First-principles data

Compound; Symmetry; Case; Functional; Remark; ¹⁴N HFC principal value Aii (lowest in magnitude) [MHz]; Principal component of A(¹⁴N) with the second-largest magnitude [MHz]; A(¹⁴N) principal value (largest in magnitude) [MHz]; Core contribution to A_iso(¹⁴N) [MHz]
beta-Si₃N₄; P6₃/m; N self-interstitial (Nᵢ), charge -2, spin 1/2, about C1 symmetry, nucleus: N with 3 Si at 1.69 to 1.74 Å, 4.23 Å from the atom with the most spin; HSE; this charge is never the stable one; 1.80; 1.92; 4.99; -0.92